First-principles data

orthorhombic Mo6 Nb1 Ti1 (Amm2) by r2SCAN → ħω_p (intraband, unscreened) 6.73 eV, smallest principal Drude plasma energy ħω_p 6.42 eV, lowest volume plasmon energy E$_p$ 11.14 eV, plasmonic FOM (−Re ε/Im ε) at 633 nm 0.10, solar absorptance of an opaque sample 32 %, fraction of daylight transmitted by a 10-nm-thick film 15 %